First-principles data

1. hcp Rh (P63/mmc), (10-11) surface, 8.3 Å film: optB88-vdW E_vac − EF 5.10 eV; vs measured: Rh (Fm-3m): work function 4.65 eV (mean of literature values, surface cleanliness less certain)